Simulation summary

hybrid DFT (HSE06) predicts that trigonal NaYMnBr6 (P-31c, #163) has a computed energy band gap of 4.8 eV.
hybrid DFT (HSE06) gives monoclinic K3Y2PuO6 (C2/m, #12) a computed energy band gap of 2.8 eV.
r2SCAN+U gives monoclinic Ca2FePtO6 (P21/c, #14) a computed energy band gap of 0.0 eV.
hybrid DFT (HSE06) predicts that triclinic KReH2Br8 (P-1, #2) has a computed energy band gap of 0.6 eV.
hybrid DFT (HSE06) predicts that orthorhombic Cs5P2Br2 (Cmce, #64) has a computed energy band gap of 0.6 eV.
DFT (r2SCAN) predicts that tetragonal La2SnGe2 (P4/mbm, #127) has a computed energy band gap of 0.0 eV.
hybrid DFT (HSE06) gives monoclinic CrPSe2S2 (C2/m, #12) a computed energy band gap of 1.9 eV.
hybrid DFT (HSE06) gives orthorhombic AgMg2F5 (Cmcm, #63) a computed energy band gap of 4.3 eV.
hybrid DFT (HSE06) predicts that orthorhombic SrCo2O4 (Pmmn, #59) has a computed energy band gap of 4.0 eV.
hybrid DFT (HSE06) gives triclinic Cs6U5O12(AsO4)4 (P-1, #2) a computed energy band gap of 4.2 eV.
hybrid DFT (HSE06) predicts that orthorhombic Cs2PtCl3F (Amm2, #38) has a computed energy band gap of 3.7 eV.
hybrid DFT (HSE06) predicts that triclinic La3InCrS7 (P1, #1) has a computed energy band gap of 2.1 eV.
hybrid DFT (HSE06) gives monoclinic KTl2USe4 (P2/m, #10) a computed energy band gap of 1.1 eV.
DFT (r2SCAN) predicts that monoclinic GdUIr2 (P21/m, #11) has a computed energy band gap of 0.0 eV.
hybrid DFT (HSE06) gives monoclinic Ho2HgO4 (C2/m, #12) (remark: 4f levels left out) a computed energy band gap of 3.7 eV.
hybrid DFT (HSE06) predicts that monoclinic Ge(TeO3)2 (P21/c, #14) has a computed energy band gap of 5.4 eV.
hybrid DFT (HSE06) gives orthorhombic platinum(IV) sulfide (Pbca, #61) a computed energy band gap of 1.9 eV. When PtS2 (P-3m1) is measured, the band gap is 0.95 eV.
hybrid DFT (HSE06) predicts that monoclinic C6H14Bi2I8N2O4S2 (P21, #4) has a computed energy band gap of 3.1 eV.
DFT (r2SCAN) gives monoclinic KNaCuP (P21/m, #11) a computed energy band gap of 1.0 eV.
hybrid DFT (HSE06) predicts that monoclinic Ta5Te8 (C2/m, #12) has a computed energy band gap of 0.0 eV.
hybrid DFT (HSE06) gives K3Pu2Cl8 (Cmmm) a computed energy band gap of 0.0 eV.
DFT (r2SCAN) predicts that LaNi4P2 (P42/mnm) has a computed energy band gap of 0.0 eV.
hybrid DFT (HSE06) gives GdGaO3 (Pnma) a computed energy band gap of 5.7 eV.
hybrid DFT (HSE06) predicts that NiGeO3 (R-3) has a computed energy band gap of 4.8 eV.